Relaxed structures from a DFT study of these cases:
- an O vacancy with added H and OH near the interface of HfO2/SiO2 on Si(001)
- an O vacancy near the interface of HfO2/SiO2 on Si(001)

They can include metastable forms and reference structures, such as a clean host or a free molecule. Learned potentials proposed many of the starting structures, and made any amorphous part.

A periodic cell (H6Hf33O130Si122, charge +4), relaxed in r2SCAN:
291
Lattice="10.8885 0 0 0 10.8885 0 1.0762 -0.3654 37.9438" pbc="T T T"
O 2.856 2.753 0.215
Si 4.04 3.868 0.223
Si 9.475 9.274 0.201
Si 2.028 7.041 0.294
O 8.339 8.122 0.272
Si 1.591 1.742 0.367
Si 7.218 6.964 0.445
Si 4.133 9.399 0.353
Si 7.537 1.81 0.484
Si 9.215 3.596 0.534
Si 0.271 8.145 1.542
Si 2.853 0.056 1.59
Si 5.7 2.785 1.644
Si 8.493 0.036 1.705
Si 3.039 5.47 1.724
Si 5.649 8.205 1.724
Si 0.1 2.773 1.844
Si 8.338 5.373 1.781
Si 4.29 1.382 2.937
Si 1.575 4.153 3.035
Si 9.805 6.792 2.959
Si 1.555 9.539 2.969
Si 7.055 9.572 3.011
Si 6.948 4.106 3.137
Si 4.359 6.817 3.101
Si 9.792 1.303 3.177
Si 5.65 0.034 4.373
Si 2.948 2.735 4.372
Si 8.363 2.713 4.449
Si 0.226 5.485 4.434
Si 2.929 8.199 4.388
Si 8.427 8.164 4.361
Si 5.659 5.466 4.523
Si 0.273 10.836 4.481
Si 4.307 9.55 5.749
Si 1.621 1.368 5.772
Si 6.997 1.361 5.773
Si 4.269 4.08 5.786
Si 9.752 4.091 5.768
Si 1.585 6.841 5.763
Si 7.078 6.831 5.784
Si 9.757 9.495 5.779
Si 8.38 -0.008 7.112
Si 0.232 2.723 7.13
Si 5.648 2.725 7.141
Si 2.924 5.465 7.131
Si 5.688 8.189 7.125
Si 2.968 0.018 7.161
Si 8.406 5.444 7.166
Si 0.223 8.155 7.162
Si 4.327 1.376 8.526
Si 9.734 1.357 8.469
Si 1.579 4.103 8.486
Si 7.013 4.072 8.496
Si 4.322 6.804 8.468
Si 9.762 6.801 8.53
Si 1.588 9.524 8.494
Si 7.044 9.541 8.495
Si 11.073 -0.021 9.831
Si 2.963 2.774 9.848
Si 2.993 8.178 9.837
Si 5.713 0.017 9.871
Si 8.355 2.688 9.857
Si 5.652 5.433 9.859
Si 11.115 5.431 9.881
Si 8.384 8.171 9.872
Si 1.573 1.371 11.087
Si 9.704 4.062 11.191
Si 1.652 6.79 11.178
Si 6.993 6.815 11.204
Si 4.363 9.543 11.202
Si 7.042 1.334 11.304
Si 4.333 4.088 11.281
Si 9.716 9.528 11.258
Si 2.979 0.083 12.428
Si 11.064 2.64 12.451
Si 11.209 8.196 12.497
Si 8.291 5.417 12.555
Si 2.981 5.489 12.627
Si 5.673 8.153 12.627
Si 8.367 -0.05 12.727
Si 5.676 2.698 12.668
Si 1.55 4.003 13.727
Si 9.959 6.619 13.68
Si 1.691 9.598 13.773
Si 4.272 1.316 13.969
Si 9.806 1.316 13.962
Si 7.023 4.06 14.051
Si 4.244 6.944 14.067
Si 6.896 9.538 14.148
H 9.272 7.688 14.708
Si 2.622 2.506 15.126
Si 10.984 5.122 15.131
Si 0.56 0.16 15.203
Si 8.734 2.924 15.251
Si 5.749 5.65 15.285
Si 3.261 8.77 15.295
Si 5.045 10.43 15.322
O 1.583 1.354 15.637
O 9.816 4.096 15.684
Si 8.091 8.12 15.686
O 7.216 6.64 15.884
H 0.812 5.865 16.182
O 3.01 3.381 16.422
O 8.174 2.142 16.55
O 11.165 10.191 16.559
H 5.41 -0.043 16.703
O 5.115 5.468 16.746
H 7.541 6.196 16.695
O 2.457 8.625 16.723
O 8.818 8.189 17.098
Si 1.264 9.365 17.594
O 6.454 3.583 17.772
O 9.922 5.947 17.949
Si 7.814 2.719 18.047
Si 2.534 3.425 17.992
O 1.011 4.043 18.052
Si 5.294 4.65 18.165
Si 9.767 7.522 18.326
O 11.202 8.239 18.253
O 9.175 3.508 18.472
O 2.631 1.935 18.557
O 3.794 4.253 18.63
Si 10.441 4.537 18.675
O 1.952 10.309 18.679
O 7.336 1.548 19.003
O 5.989 5.576 19.272
Si 2.048 0.802 19.559
O 8.953 7.749 19.691
O 11.431 1.309 19.886
O 6.645 10.076 19.984
O 10.676 4.837 20.211
Si 7.496 0.553 20.281
O 9.108 0.314 20.364
Si 6.397 5.226 20.831
O 2.933 0.608 20.87
Si 10.351 1.07 21.053
O 7.832 4.546 21.05
Si 9.171 8.039 21.298
O 5.266 4.203 21.405
Hf 5.966 8.844 21.374
O 6.406 6.709 21.488
O 10.369 8.994 21.543
O 3.221 5.778 21.645
O 7.075 1.205 21.675
O 4.114 8.242 21.788
O 10.004 2.465 21.869
Hf 9.699 4.498 21.873
O 2.859 3.155 22.149
O 9.304 6.62 22.112
O 1.523 7.725 22.134
O 7.847 8.633 22.109
Si 3.873 4.397 22.184
O 10.981 0.308 22.332
Si 2.99 7.215 22.344
O 5.322 10.334 22.597
Hf 3.161 1.061 22.808
O 11.288 4.842 23.134
Hf 0.679 9.261 23.122
O 2.563 9.98 23.276
Hf 7.565 6.689 23.371
Hf 6.564 0.869 23.575
O 4.9 2 23.607
O 1.576 1.832 23.711
O 3.823 4.638 23.835
O 6.456 5.048 23.795
O 8.85 4.886 23.938
Hf 10.419 1.559 23.97
O 8.394 2.01 24.002
O 3.334 7.254 24.019
O 5.851 7.667 24.003
Hf 1.837 3.848 24.169
Hf 4.399 9.239 24.161
O 11.451 7.85 24.648
Hf 10.421 6.055 24.739
O 10.63 10.622 24.73
O 8.731 7.484 24.799
O 6.204 10.165 24.902
Hf 7.483 3.633 25.005
Hf 5.018 5.955 24.966
O 3.7 0.356 25.051
O 10.99 3.103 25.246
O 1.372 5.502 25.458
O 6.573 1.692 25.563
Hf 4.533 2.23 25.744
O 2.703 3.032 25.888
O 5.571 4.042 25.905
Hf 2.137 7.339 26.004
O 3.699 8.792 26.044
O 6.691 6.29 26.293
O 3.745 6.048 26.493
O 8.589 9.789 26.523
O 9.783 6.007 26.609
Hf 6.803 -0.239 26.773
O 1.439 0.8 26.847
Hf 8.284 7.609 26.792
Hf 10.504 10.444 26.784
O 7.98 3.773 26.896
O 1.259 9.138 26.863
Hf 2.997 10.497 26.911
O 9.909 1.478 27.014
Hf 0.918 2.738 27.145
O 4.675 0.898 27.355
O 6.496 8.809 27.555
Hf 6.491 4.932 27.87
O 9.955 7.953 28.026
O 1.919 6.912 28.061
O 7.256 1.138 28.197
O 10.373 3.925 28.203
O 2.228 3.798 28.313
Hf 8.858 2.509 28.364
O 4.891 3.659 28.413
Hf 3.355 5.486 28.471
O 8.002 6.183 28.536
Hf 9.935 5.866 28.741
O 5.204 6.388 28.834
O 2.747 9.727 28.859
O 10.601 10.348 28.866
Hf 11.704 8.527 28.963
Hf 5.583 1.891 29.184
O 0.908 1.877 29.347
O 7.276 3.482 29.393
Hf 5.763 8.321 29.38
O 5.39 10.465 29.634
O 3.722 1.508 29.905
O 11.05 6.949 30.118
Hf 2.345 2.971 30.185
O 9.253 1.891 30.271
O 2.898 5.124 30.37
O 7.375 8.199 30.37
Hf 3.594 10.36 30.5
Hf 10.881 0.502 30.571
O 9.515 4.671 30.744
O 4.394 8.464 30.887
O 0.91 9.374 30.876
O 5.846 2.496 31.23
Hf 7.912 3.246 31.37
O 1.932 0.868 31.606
O 1.047 3.703 31.642
Si 10.567 4.513 31.947
Si 7.696 8.419 31.934
O 3.492 3.39 32.063
O 7.067 4.929 32.08
Hf 11.144 7.869 32.095
O 9.156 7.866 32.232
O 9.87 0.1 32.274
O 2.379 7.222 32.257
O 7.436 9.97 32.3
Hf 2.5 5.195 32.42
Si 4.818 2.603 32.488
O 11.219 5.822 32.622
O 7.801 1.732 32.66
O 3.212 9.846 32.698
O 6.487 7.602 32.76
Si 8.394 0.257 32.897
O 4.247 1.139 32.922
O 4.711 5.948 32.944
Hf 4.051 7.962 32.923
Si 2.739 0.48 32.979
O 9.766 3.593 33.068
Si 6.36 5.949 33.073
O 5.431 3.326 33.83
O 11.218 8.708 33.92
O 1.922 0.78 34.315
O 2.41 5.187 34.41
O 8.257 0.06 34.535
O 7.173 5.844 34.505
Si 9.978 3.442 34.704
O 3.416 7.622 34.823
O 11.498 2.892 35.096
O 8.801 2.514 35.294
Si 5.106 2.798 35.33
O 9.634 4.909 35.296
O 9.263 7.468 35.276
Si 10.768 8.123 35.323
Si 1.947 1.968 35.407
O 3.483 2.544 35.377
Si 8.483 6.057 35.429
Si 2.438 6.454 35.39
Si 7.807 1.247 35.512
O 6.196 1.587 35.541
O 11.835 6.994 35.785
O 5.431 3.813 36.599
O 10.798 9.229 36.584
O 1.85 1.282 36.902
O 2.883 5.865 36.878
O 8.135 0.766 37.039
O 7.869 5.993 36.961
H 5.854 9.6 37.088
H 10.832 3.704 37.193
O 4.122 7.888 37.889

A periodic cell (H6Hf33O130Si122, charge +2), relaxed in r2SCAN:
291
Lattice="10.8885 0 0 0 10.8885 0 1.0762 -0.3654 37.9438" pbc="T T T"
O 2.864 2.728 0.151
O 8.327 8.112 0.21
Si 9.471 9.266 0.243
Si 4.043 3.854 0.263
Si 2.016 7.042 0.348
Si 1.597 1.732 0.393
Si 4.118 9.384 0.389
Si 7.524 1.796 0.537
Si 7.209 6.966 0.475
Si 9.196 3.576 0.578
Si 0.256 8.142 1.515
Si 2.836 0.047 1.583
Si 5.688 2.777 1.626
Si 8.496 0.019 1.692
Si 3.041 5.46 1.699
Si 5.643 8.192 1.722
Si 0.109 2.76 1.835
Si 8.319 5.377 1.774
Si 4.284 1.37 2.943
Si 1.573 4.153 3.045
Si 9.8 6.788 2.966
Si 1.543 9.523 2.969
Si 7.047 9.569 3.021
Si 6.939 4.094 3.134
Si 4.354 6.799 3.106
Si 9.794 1.29 3.173
Si 2.942 2.729 4.345
Si 8.42 8.158 4.337
Si 5.639 0.02 4.355
Si 8.358 2.698 4.418
Si 0.224 5.483 4.413
Si 2.923 8.182 4.36
Si 5.658 5.458 4.509
Si 0.271 10.826 4.465
Si 9.746 4.082 5.747
Si 4.298 9.534 5.735
Si 1.622 1.361 5.758
Si 6.99 1.353 5.757
Si 4.262 4.069 5.774
Si 1.579 6.836 5.754
Si 7.079 6.824 5.773
Si 9.748 9.489 5.769
Si 2.965 0.008 7.135
Si 8.372 -0.014 7.086
Si 0.227 2.715 7.098
Si 5.644 2.717 7.114
Si 8.406 5.434 7.139
Si 2.918 5.459 7.104
Si 0.218 8.149 7.137
Si 5.682 8.18 7.099
Si 9.73 1.351 8.446
Si 4.316 6.795 8.447
Si 4.325 1.367 8.505
Si 1.574 4.094 8.462
Si 7.008 4.066 8.474
Si 9.759 6.794 8.51
Si 1.582 9.519 8.474
Si 7.037 9.534 8.475
Si 5.708 0.008 9.847
Si 11.068 -0.025 9.804
Si 8.351 2.682 9.828
Si 2.959 2.767 9.819
Si 5.646 5.425 9.831
Si 2.988 8.171 9.811
Si 8.38 8.164 9.845
Si 11.113 5.424 9.854
Si 1.569 1.365 11.065
Si 9.703 4.055 11.168
Si 1.651 6.781 11.156
Si 6.986 6.808 11.178
Si 4.357 9.537 11.183
Si 9.713 9.522 11.232
Si 7.041 1.327 11.278
Si 4.329 4.081 11.255
Si 2.972 0.076 12.405
Si 11.062 2.634 12.427
Si 8.285 5.412 12.528
Si 11.207 8.193 12.47
Si 5.671 2.689 12.639
Si 2.981 5.481 12.606
Si 5.668 8.144 12.603
Si 8.366 -0.056 12.702
Si 9.957 6.612 13.64
Si 1.549 3.994 13.71
Si 1.685 9.592 13.759
Si 4.268 1.311 13.945
Si 9.802 1.314 13.943
Si 7.017 4.05 14.025
Si 4.242 6.937 14.052
Si 6.895 9.531 14.124
H 9.301 7.694 14.716
Si 2.621 2.497 15.104
Si 10.972 5.118 15.093
Si 0.558 0.162 15.181
Si 8.729 2.924 15.226
Si 5.757 5.648 15.258
Si 3.26 8.768 15.275
Si 5.042 10.422 15.293
O 1.583 1.35 15.638
O 9.803 4.102 15.68
Si 8.104 8.122 15.657
O 7.241 6.628 15.843
H 0.787 5.86 16.156
O 3.016 3.364 16.415
O 8.181 2.151 16.545
H 7.619 6.143 16.604
O 11.162 10.204 16.555
H 5.401 -0.054 16.679
O 5.147 5.467 16.739
O 2.46 8.637 16.72
O 8.803 8.181 17.097
Si 1.263 9.376 17.575
O 6.462 3.575 17.803
Si 7.829 2.717 18.037
Si 2.543 3.425 17.977
O 9.926 5.953 17.965
O 1.022 4.048 18.059
Si 5.304 4.655 18.153
O 11.198 8.253 18.248
Si 9.763 7.534 18.311
O 9.185 3.508 18.482
O 2.631 1.945 18.576
O 3.801 4.257 18.618
Si 10.45 4.54 18.67
O 1.942 10.312 18.683
O 7.369 1.541 19.003
O 5.982 5.576 19.282
Si 2.042 0.803 19.558
O 8.965 7.763 19.694
O 11.426 1.309 19.899
O 6.644 10.085 20.003
O 10.681 4.829 20.215
Si 7.498 0.563 20.291
O 9.105 0.308 20.409
Si 6.397 5.227 20.833
O 2.922 0.612 20.88
Si 10.357 1.073 21.072
O 7.833 4.551 21.067
Si 9.177 8.043 21.298
O 5.268 4.207 21.421
Hf 5.969 8.844 21.383
O 6.406 6.71 21.496
O 10.37 8.998 21.57
O 7.061 1.224 21.679
O 3.222 5.784 21.658
O 4.114 8.246 21.787
O 10.01 2.468 21.89
Hf 9.707 4.503 21.873
O 9.309 6.623 22.114
O 7.851 8.632 22.114
O 2.86 3.161 22.163
Si 3.874 4.403 22.197
O 1.525 7.729 22.152
O 10.994 0.314 22.35
Si 2.995 7.223 22.355
O 5.327 10.335 22.609
Hf 3.161 1.065 22.813
O 11.291 4.844 23.147
Hf 0.683 9.267 23.142
O 2.57 9.983 23.29
Hf 7.572 6.691 23.375
Hf 6.565 0.876 23.582
O 4.899 2.003 23.616
O 1.582 1.835 23.727
O 3.825 4.646 23.847
O 6.46 5.054 23.804
O 8.854 4.892 23.949
Hf 10.424 1.564 23.99
O 8.398 2.011 24.012
O 3.343 7.264 24.029
O 5.857 7.675 24.008
Hf 1.841 3.852 24.186
Hf 4.406 9.249 24.179
O 11.455 7.855 24.666
O 10.634 10.624 24.746
Hf 10.423 6.06 24.754
O 8.733 7.488 24.808
O 6.212 10.173 24.913
Hf 7.486 3.639 25.015
Hf 5.025 5.962 24.979
O 3.708 0.357 25.065
O 10.996 3.106 25.262
O 1.377 5.508 25.468
O 6.576 1.7 25.569
Hf 4.537 2.23 25.76
O 2.71 3.036 25.901
O 5.575 4.046 25.909
Hf 2.144 7.342 26.024
O 3.707 8.796 26.061
O 6.695 6.296 26.302
O 3.751 6.052 26.502
O 8.592 9.795 26.536
O 9.79 6.016 26.621
Hf 6.805 -0.232 26.79
Hf 8.29 7.614 26.808
Hf 10.508 10.445 26.807
O 1.446 0.801 26.853
O 7.987 3.782 26.901
O 1.267 9.141 26.879
Hf 3.001 10.498 26.936
O 9.914 1.481 27.027
Hf 0.927 2.739 27.173
O 4.686 0.895 27.363
O 6.496 8.818 27.566
Hf 6.499 4.937 27.884
O 9.959 7.964 28.038
O 1.936 6.922 28.075
O 7.263 1.149 28.205
O 10.379 3.935 28.209
O 2.237 3.805 28.322
Hf 8.866 2.517 28.384
O 4.902 3.663 28.414
Hf 3.365 5.489 28.494
O 8.007 6.195 28.543
Hf 9.94 5.871 28.768
O 5.215 6.393 28.842
O 2.752 9.743 28.882
O 10.608 10.356 28.879
Hf 11.709 8.531 28.99
Hf 5.593 1.9 29.21
O 0.913 1.886 29.345
O 7.288 3.495 29.401
Hf 5.761 8.331 29.399
O 5.406 10.487 29.652
O 3.725 1.521 29.899
O 11.063 6.948 30.121
Hf 2.347 2.98 30.206
O 9.267 1.904 30.276
O 2.91 5.121 30.38
O 7.374 8.201 30.379
Hf 3.611 10.377 30.528
Hf 10.889 0.508 30.593
O 9.524 4.688 30.742
O 4.396 8.479 30.892
O 0.896 9.378 30.893
O 5.841 2.522 31.236
Hf 7.916 3.263 31.398
O 1.934 0.876 31.604
O 1.044 3.709 31.648
Si 7.699 8.416 31.947
Si 10.566 4.522 31.958
O 3.488 3.39 32.077
O 7.062 4.944 32.078
Hf 11.151 7.88 32.143
O 9.16 7.858 32.219
O 9.868 0.112 32.278
O 2.384 7.225 32.259
O 7.447 9.968 32.303
Si 4.82 2.61 32.51
Hf 2.504 5.199 32.457
O 7.792 1.724 32.633
O 11.223 5.829 32.63
O 3.198 9.849 32.696
O 6.487 7.606 32.768
Si 8.392 0.261 32.915
O 4.251 1.125 32.881
O 4.711 5.955 32.948
Si 2.735 0.487 32.989
Hf 4.045 7.964 32.96
O 9.748 3.603 33.06
Si 6.361 5.951 33.094
O 5.433 3.322 33.845
O 11.195 8.726 33.937
O 1.916 0.787 34.313
O 2.42 5.202 34.421
O 8.248 0.071 34.54
O 7.173 5.843 34.509
Si 9.971 3.445 34.718
O 3.402 7.625 34.822
O 11.495 2.892 35.07
O 3.478 2.547 35.338
O 8.78 2.517 35.262
O 9.629 4.918 35.282
O 9.249 7.472 35.252
Si 1.944 1.968 35.431
Si 5.104 2.802 35.366
Si 2.429 6.457 35.434
Si 10.748 8.14 35.359
Si 7.801 1.248 35.546
O 6.188 1.577 35.53
Si 8.476 6.063 35.462
O 11.815 6.988 35.751
O 5.433 3.811 36.614
O 10.797 9.23 36.602
O 1.852 1.277 36.903
O 2.866 5.879 36.899
O 8.151 0.777 37.05
O 7.858 5.992 36.97
H 5.85 9.59 37.129
H 10.774 3.648 37.206
O 4.113 7.88 37.873

A periodic cell (H6Hf33O130Si122, charge +1, net moment 1 μB), relaxed in r2SCAN:
291
Lattice="10.8885 0 0 0 10.8885 0 1.0762 -0.3654 37.9438" pbc="T T T"
O 2.814 2.744 0.134
O 8.271 8.131 0.182
Si 9.426 9.275 0.231
Si 4.001 3.862 0.26
Si 1.964 7.048 0.345
Si 1.554 1.741 0.389
Si 4.054 9.396 0.373
Si 7.478 1.805 0.535
Si 7.163 6.977 0.46
Si 9.142 3.589 0.568
Si 0.199 8.147 1.507
Si 2.782 0.057 1.578
Si 5.636 2.782 1.619
Si 8.446 0.027 1.681
Si 2.991 5.47 1.691
Si 5.583 8.202 1.694
Si 0.056 2.772 1.818
Si 8.264 5.39 1.764
Si 4.223 1.385 2.935
Si 1.512 4.169 3.029
Si 9.737 6.802 2.96
Si 1.479 9.538 2.959
Si 6.979 9.582 2.996
Si 6.879 4.111 3.123
Si 4.295 6.819 3.091
Si 9.735 1.307 3.16
Si 5.575 0.032 4.338
Si 2.874 2.745 4.329
Si 2.858 8.197 4.346
Si 8.344 8.175 4.316
Si 8.296 2.713 4.405
Si 0.161 5.495 4.4
Si 5.591 5.475 4.493
Si 0.203 10.842 4.454
Si 1.549 1.384 5.743
Si 6.918 1.37 5.738
Si 9.678 4.1 5.736
Si 1.508 6.855 5.739
Si 9.661 9.51 5.743
Si 4.227 9.554 5.72
Si 4.189 4.09 5.754
Si 7.003 6.846 5.756
Si 2.886 0.028 7.113
Si 8.294 0.009 7.073
Si 5.569 2.737 7.089
Si 11.043 2.734 7.091
Si 2.845 5.476 7.09
Si 8.329 5.455 7.118
Si 5.605 8.2 7.085
Si 11.01 8.164 7.102
Si 9.646 1.376 8.434
Si 6.931 4.086 8.447
Si 4.236 6.817 8.43
Si 1.472 9.543 8.423
Si 4.244 1.394 8.479
Si 1.495 4.123 8.455
Si 9.672 6.814 8.493
Si 6.959 9.556 8.462
Si 2.848 8.183 9.746
Si 5.618 0.036 9.821
Si 10.976 -0.012 9.782
Si 8.28 2.725 9.815
Si 2.884 2.791 9.803
Si 5.582 5.448 9.806
Si 11.017 5.445 9.845
Si 8.297 8.185 9.836
Si 1.464 1.398 11.029
Si 1.522 6.832 11.141
Si 4.191 9.564 11.079
Si 6.957 1.369 11.244
Si 4.255 4.121 11.229
Si 9.6 4.107 11.183
Si 6.915 6.818 11.172
Si 9.64 9.534 11.228
Si 2.854 0.099 12.357
Si 10.97 2.656 12.412
Si 2.867 5.513 12.545
Si 5.467 8.155 12.455
Si 11.082 8.187 12.518
Si 5.621 2.753 12.617
Si 8.256 5.494 12.582
Si 8.274 -0.024 12.661
Si 1.461 4.037 13.678
Si 1.591 9.622 13.746
Si 4.161 1.375 13.843
Si 9.733 1.319 13.94
Si 9.774 6.784 13.883
Si 6.619 9.605 13.867
Si 6.977 4.109 14.035
Si 4.135 6.927 14.002
Si 2.567 2.554 15.049
Si 10.923 5.164 15.077
H 6.751 7.575 15.141
O 7.275 8.47 15.112
Si 0.525 0.2 15.215
Si 8.698 2.96 15.216
Si 5.717 5.715 15.21
Si 3.207 8.79 15.212
H 9.359 9.647 15.231
Si 4.921 10.503 15.179
Si 8.944 8.258 15.492
O 1.522 1.431 15.619
O 9.794 4.105 15.675
H 0.822 5.805 16.151
O 3.103 3.339 16.368
H 5.413 -0.006 16.533
O 8.21 2.158 16.548
O 11.244 10.279 16.642
O 2.483 8.645 16.697
O 5.273 5.578 16.77
O 8.982 7.902 17.064
Si 1.332 9.381 17.605
O 6.585 3.624 17.85
Si 2.691 3.367 17.944
Si 7.921 2.721 18.048
O 1.163 3.932 18.093
Si 5.422 4.707 18.136
O 10.192 5.857 18.081
Si 9.907 7.421 18.328
O 11.289 8.256 18.299
O 9.319 3.425 18.515
O 2.807 1.887 18.557
O 3.928 4.23 18.57
Si 10.613 4.42 18.72
O 2.053 10.274 18.73
O 7.441 1.545 19.018
O 6.022 5.601 19.33
Si 2.175 0.786 19.556
O 9.072 7.674 19.703
O 0.678 1.325 19.912
O 6.761 10.064 20
Si 7.611 0.548 20.278
O 10.827 4.658 20.284
O 9.225 0.303 20.375
Si 6.453 5.198 20.848
O 3.044 0.599 20.89
Si 10.475 1.052 21.057
O 7.897 4.53 21.082
Si 9.254 7.982 21.295
Hf 6.06 8.814 21.349
O 5.338 4.164 21.448
O 6.457 6.67 21.544
O 10.418 8.967 21.597
O 7.186 1.178 21.69
O 3.303 5.758 21.669
O 10.082 2.413 21.921
Hf 9.767 4.454 21.883
O 4.206 8.226 21.856
O 9.39 6.576 22.141
O 1.606 7.707 22.142
O 7.918 8.575 22.103
O 2.909 3.14 22.178
Si 3.939 4.369 22.208
O 11.115 0.284 22.332
Si 3.07 7.192 22.367
O 5.442 10.286 22.598
Hf 3.215 1.043 22.82
Hf 0.755 9.238 23.135
O 11.343 4.816 23.171
O 2.645 9.956 23.291
Hf 7.629 6.647 23.382
Hf 6.638 0.847 23.574
O 4.967 1.966 23.603
O 1.643 1.815 23.747
O 6.516 5.012 23.828
O 3.885 4.607 23.862
Hf 10.487 1.535 23.97
O 8.461 1.988 24.031
O 8.907 4.861 23.979
O 3.399 7.219 24.044
O 5.925 7.628 24.056
Hf 1.896 3.829 24.197
Hf 4.483 9.203 24.151
O 11.518 7.826 24.661
O 10.678 10.594 24.733
Hf 10.476 6.037 24.757
O 8.785 7.463 24.818
O 6.264 10.148 24.914
Hf 7.545 3.607 25.032
Hf 5.081 5.927 24.995
O 3.761 0.342 25.062
O 11.044 3.07 25.267
O 1.425 5.48 25.487
O 6.63 1.67 25.574
Hf 4.588 2.203 25.747
O 2.763 3.009 25.915
O 5.629 4.014 25.935
Hf 2.2 7.319 26.023
O 3.755 8.778 26.044
O 6.743 6.268 26.325
O 3.802 6.028 26.515
O 8.637 9.77 26.539
O 9.834 5.991 26.627
Hf 6.855 -0.249 26.785
O 1.487 0.775 26.846
Hf 8.334 7.589 26.81
Hf 10.555 10.421 26.796
O 8.033 3.759 26.922
O 1.313 9.118 26.873
Hf 3.05 10.477 26.917
O 9.953 1.452 27.036
Hf 0.967 2.712 27.17
O 4.725 0.883 27.364
O 6.528 8.806 27.568
Hf 6.541 4.914 27.901
O 10.003 7.942 28.036
O 1.985 6.906 28.078
O 7.298 1.126 28.215
O 10.421 3.908 28.214
O 2.268 3.786 28.326
Hf 8.907 2.49 28.39
O 4.933 3.659 28.444
Hf 3.409 5.463 28.499
O 8.053 6.171 28.556
Hf 9.984 5.846 28.764
O 5.253 6.379 28.855
O 2.795 9.725 28.872
O 10.648 10.332 28.873
Hf 0.864 8.509 28.983
Hf 5.622 1.878 29.212
O 0.943 1.86 29.343
O 7.321 3.465 29.408
Hf 5.78 8.322 29.394
O 5.432 10.481 29.665
O 3.749 1.507 29.899
O 11.102 6.929 30.119
Hf 2.369 2.963 30.205
O 9.303 1.883 30.285
O 2.928 5.107 30.382
O 7.394 8.193 30.368
Hf 3.63 10.365 30.526
Hf 10.916 0.485 30.589
O 9.546 4.672 30.735
O 4.415 8.468 30.892
O 0.933 9.36 30.888
O 5.86 2.504 31.24
Hf 7.941 3.244 31.399
O 1.956 0.86 31.6
O 1.06 3.69 31.648
Si 7.718 8.394 31.938
Si 10.583 4.507 31.954
O 3.502 3.373 32.073
O 7.072 4.926 32.063
Hf 11.17 7.865 32.135
O 9.177 7.83 32.202
O 9.888 0.083 32.274
O 2.398 7.212 32.256
O 7.467 9.943 32.305
Si 4.835 2.596 32.509
Hf 2.52 5.184 32.454
O 7.813 1.7 32.624
O 11.239 5.813 32.627
O 3.215 9.836 32.699
O 6.501 7.584 32.752
Si 8.412 0.238 32.913
O 4.266 1.112 32.885
O 4.719 5.939 32.935
Si 2.751 0.473 32.989
Hf 4.057 7.951 32.956
O 9.751 3.594 33.05
Si 6.369 5.931 33.078
O 5.437 3.319 33.842
O 11.192 8.723 33.923
O 1.915 0.775 34.302
O 2.427 5.191 34.416
O 8.254 0.06 34.538
O 7.173 5.824 34.494
Si 9.965 3.437 34.711
O 3.408 7.61 34.815
O 11.49 2.883 35.053
O 8.77 2.511 35.244
O 9.243 7.463 35.23
O 3.47 2.535 35.321
O 9.626 4.911 35.27
Si 10.739 8.137 35.345
Si 1.936 1.958 35.42
Si 5.096 2.795 35.362
Si 2.425 6.449 35.427
Si 7.793 1.24 35.536
O 6.179 1.568 35.513
Si 8.471 6.055 35.451
O 11.809 6.985 35.726
O 5.413 3.805 36.608
O 10.776 9.225 36.587
O 1.827 1.271 36.887
O 2.84 5.872 36.895
O 8.13 0.778 37.041
O 7.839 5.99 36.95
H 5.775 9.605 37.106
H 10.712 3.652 37.189
O 4.041 7.899 37.856
